DFT results

* La3SeS2 (space group No. 164): r²SCAN+rVV10 average La Bader charge 1.56 e, average Se Bader charge -1.50 e, average S Bader charge -1.59 e
* YbYS3 (space group No. 63): DFT-r2SCAN net magnetization 0.00 Bohr magnetons per atom
* C9H6N6 (space group No. 2): r²SCAN+rVV10 heat of formation 0.08 eV/atom
* Sr2CuInO3S (space group P4/nmm): DFT-r2SCAN bulk modulus K 93 GPa
* YCu3S3 (space group P-31m): DFT-r2SCAN NN Cu–S separation 2.31 Å, NN Y–S separation 2.75 Å
* BaPd2Si (space group No. 59): DFT-r2SCAN spectral width of the hyperbolic regime 0.20 eV, average interband ε₂ between 800 and 2500 nm 21
* SrIrGa4 (space group No. 51): DFT-r2SCAN unscreened plasma energy of the conduction electrons 3.83 eV, smallest principal Drude plasma energy ħω_p 3.16 eV, lowest plasmon energy 14.04 eV, total solar absorptance of an opaque surface 46 %, T_lum (film thickness 10 nm) 16 %, spectral width of the hyperbolic regime 0.00 eV
* La2Pt4Si3Sb (space group No. 115): DFT-r2SCAN occupation n_3p per Si atom 2.8, centre of gravity of the occupied Si 3p states with respect to the Fermi energy -3.90 eV, occupation n_5s per Sb atom 1.5, centre of gravity of the occupied Sb 5s states with respect to the Fermi energy -10.48 eV, occupation n_5p per Sb atom 3.2, centre of gravity of the occupied Sb 5p states with respect to the Fermi energy -4.63 eV
* C7H12O10PbS (space group P-1): DFT-HSE06 calculated direct gap E_g^dir 4.44 eV, calculated E_g (with SOC) 4.28 eV, calculated SOC-corrected minimum direct gap 4.40 eV
* AgPdF6 (space group No. 2): DFT-r2SCAN electron density-of-states effective mass 6.8 m₀, effective DOS N_c (T = 300 K) 4.4e+20 cm⁻³, ΔE to next CB (same spin) 0.03 eV, ΔE from CBM to opposite-spin CBM 1.27 eV, effective mass of a hole (m*_h) 9.4 m₀, density-of-states mass m_d* for holes 6.0 m₀
* ScFe6Al6 (space group Immm): DFT-r2SCAN (remark: metallic, and in good metals electrons carry most of the heat) K/G 1.44, compressional wave velocity 6.99 km/s, shear wave velocity 4.20 km/s, average sound velocity 4.65 km/s, Debye temperature θ_D 578 K, theoretical minimum κ_L 1.5 W/(m·K)
* Nb6WMn (space group No. 139): DFT-r2SCAN average Nb Bader charge 0.21 e, average W Bader charge -1.00 e, average Mn Bader charge -0.24 e
* Ca(NH3)(H5BN)2 (space group P21/c): r²SCAN+rVV10 shifted to the HSE06 gap static index of refraction (electronic only) 1.61, high-frequency dielectric constant ε_∞ 2.60, optical constant n at 589 nm 1.63, static electronic birefringence 0.019, birefringence (λ = 589 nm) 0.021, Abbe number (ν_d) 49
* BaCaTiF7 (space group No. 14): r²SCAN+U Ba-site V_zz 7.01 ×10²¹ V/m², EFG asymmetry parameter η at the Ba site 0.88, absolute value of eQV_zz/h at the barium nucleus 40.0 MHz, highest ν_NQR(Ba) 22.4 MHz, Ca-site V_zz 2.00 ×10²¹ V/m², EFG asymmetry parameter η at the Ca site 0.47
* NiAl2 (space group No. 139): DFT-r2SCAN average Ni Bader charge -3.26 e, average Al Bader charge 1.63 e
* K2MnCl4F2 (space group C2/m): DFT-HSE06 calculated direct gap E_g^dir 2.27 eV
* Ag3Bi3SnS8 (space group No. 166): DFT-r2SCAN Sn-site V_zz -0.38 ×10²¹ V/m², EFG asymmetry parameter η at the Sn site 0.00
* Ti2TaO6 (space group No. 102): r²SCAN+U average Bader volume of Ti 7.5 Å3, average Bader volume of Ta 8.9 Å3, average Bader volume of O 12.6 Å3
* BiAuS2 (space group Pm): r²SCAN+SOC valence-band spin splitting 130 meV, spin-splitting energy ΔE (CB) 700 meV
* Rb2AgFeF6 (space group No. 225): r²SCAN+U average Rb Bader charge 0.91 e, average Ag Bader charge 0.81 e, average Fe Bader charge 2.11 e, average F Bader charge -0.79 e
* telluronevskite (Bi3TeSe2): r²SCAN+rVV10 CIELAB lightness L* 82, CIELAB a* -2, yellowness (b*) -4, C*_ab 5
* La5Rh2Ag (space group No. 140): DFT-r2SCAN ρλ product along the least favorable axis 25.9 ×10⁻¹⁶ Ω m², current spin polarization -4 %
* benitoite-type BaTiGe3O9: DFT-r2SCAN average Ba Bader charge 1.72 e, average Ti Bader charge 2.43 e, average Ge Bader charge 2.50 e, average O Bader charge -1.29 e
* Cu4InAl (space group No. 216): DFT-r2SCAN volume-specific absorption cross-section σ_abs/V of a small sphere in H₂O (400–700 nm) 12 μm²/μm³, volume-specific absorption cross-section σ_abs/V of a small sphere in H₂O (700–1350 nm) 3.2 μm²/μm³